[PBE0-D3(BJ)//ωB97X-D3(BJ)] the gas-phase dissociation In(CF3) → In + CF3 (remark: not checked against measurements): BDE(0 K) = 2.30 eV
[r2SCAN-D4//ωB97X-D3(BJ)] gas-phase dissociation AlCl(NEt2) → AlCl + NEt2 (remark: not checked against measurements): BDE(0 K) = 1.98 eV
[PBE0-D3(BJ)//ωB97X-D3(BJ)] unimolecular decomposition of ZnHCl(g) to ZnCl(g) and H(g) (remark: not checked against measurements): BDE(0 K) = 3.24 eV
[r2SCAN-D4//ωB97X-D3(BJ)] gas-phase dissociation Hf(MeCp)Me → HfMe + MeCp (remark: not checked against measurements): BDE(0 K) = 4.28 eV